First-principles data

When a C atom (in C3NiO3; bonded to O and Ni) of the adsorbed product of the step Ni(CO)4 → Ni(CO)3* + CO* on clean Ir(111) (coverage 0.98 × 10¹⁴ cm⁻²) is calculated with RPBE ΔSCF on r2SCAN+rVV10 geometries (remark: its lab check passed, but had no case like this; the product may have lower forms), the C 1s binding energy (referenced to the Fermi level, calibrated to one measured line) is 285.66 eV. We ran DFT-r2SCAN on Li interstitial at the a+c mixed threading dislocation core in aluminium nitride (P63mc) (1/3⟨11-23⟩(1-100) slip system, dislocation line along [0001], lowest-energy core configuration found, 1 defect per 10.0 Å of dislocation length) (remark: this method missed its lab check in Si; the core shifts or is rebuilt, so it depends on the defects' spacing; may not be converged with the cell's size) and found that its defect–dislocation binding energy at midgap EF, q = 0 at the core and q = +1 in the bulk, positive for attraction is 1.85 eV and its dislocation binding energy of the defect with charge +1, positive if attractive is 1.29 eV. When Zn2SnO4 (P4122) with 12.5% Si substitution for Zn (3.1×10²¹ cm⁻³) (periodic supercell, dopant charge state q = 0, site next to 4 O, undoped r2SCAN cell parameters, site point group 1, SOC not included) is calculated with DFT-r2SCAN (remark: not checked against measurements; the host is distorted throughout the cell), the ΔE on doping of the lowest split VBM level is -0.487 eV, the share of the valence-band-edge spectral weight in the lowest split level is 12 %, the change in energy with doping of the next-to-lowest level arising from valence band edge splitting is 0.004 eV, the spectral weight of the second-lowest VBM-derived level is 17 %, the shift on doping of the third-lowest level of the split valence band edge is 0.131 eV and the spectral weight of level 3 (third-lowest in energy) of the split valence band edge is 29 %. When F_i–N_O in alpha-quartz silicon(IV) oxide (M_tot = 0 μ_B at q = 0, M_tot = 1 μ_B at q = -1) is calculated with DFT-r2SCAN (remark: a lower electronic state was found; such energies were too low in their lab check), the vertical photoionization energy for electron emission from charge state -1 is 6.22 eV and the vertical luminescence energy for valence-band hole capture, initial defect charge -1 is 0.39 eV. When Si_Al–C_Al in α-aluminum(III) oxide (R-3c) (charge -1, spin 1/2, about C1 symmetry, nucleus: O with 1 Si at 1.63 Å and 2 Al at 1.84 to 1.85 Å, 2.48 Å from the atom with the most spin) is calculated with r2SCAN on HSE06 geometries, the nuclear quadrupole coupling constant of ¹⁷O is 4.49 MHz and the atomic spin population (Voronoi partitioning) is 0.020 electrons. When a surface Si atom (bonded to 4 Si; 1.9 Å below the adsorbate-free surface's top heavy atom; one of 2 alike) beside reacted AlMe3 (split into C2H6Al (on Si) and CH3 (on Si)) on bare Si(111), with adatoms and rest atoms (2×2) (coverage 0.65 per nm²) is calculated with r2SCAN on r2SCAN+rVV10 geometries (remark: the real surface's full reconstruction is left out; other products may be lower), the ground-state q_Bader(Si) is 0.06 e, the Q_Bader of Si (final state, incl. core-hole charge) is -1.36 e and the range of initial-state Si 2p3/2 core-level shifts among like atoms (max − min) is 0.17 eV. We ran ωB97M-V//r2SCAN+rVV10 on the ligand transfer O* + CCl4 → O-CCl3* + Cl*, which hands Cl to a top Sc atom (originally bonded to 5 O) on (111)-oriented bixbyite Sc2O3 with a clean surface (in-plane supercell area: 1.67 nm2) (remark: not checked against measurements) and found that its E_ads before reaction (negative = bound) is -0.90 eV. We ran r2SCAN on HSE06 geometries on Al on Zr's site next to F on O's site in HfZrO4 (Pc) (polar orthorhombic phase, Hf and Zr in alternate (001) planes, charge +1, spin 1/2, on the O site with 2 Hf and 1 Zr at a mean 2.11 Å, about C1 symmetry, nucleus: Zr with 7 O at 2.08 to 2.26 Å, 3.6 Å from the atom with the most spin) (remark: a lower, rearranged state exists) and found that its quadrupole interaction constant eQV_zz/h for zirconium-91 is -15.7 MHz and its atomic spin population (Voronoi partitioning) is -0.002 electrons.